When interstitial Pd at the perfect screw dislocation in germanium (Ge) (Fd-3m, no. 227) (Burgers vector 1/2⟨110⟩, line along ⟨110⟩, core structure: glide set, reconstructed with a double period, one defect per 16.1 Å of line) is calculated with DFT-r2SCAN, the dNN(Pd) at the dislocation core, q = 0 is 2.42 Å, the Löwdin Q(Pd), core site, charge state 0 is 0.33 e, the separation between the most favourable binding site and the centre of the dislocation core in charge state 0 is 0.8 Å and the ΔV/V (Voronoi) of its most favorable site in the clean core (q = 0) is 5.4 %.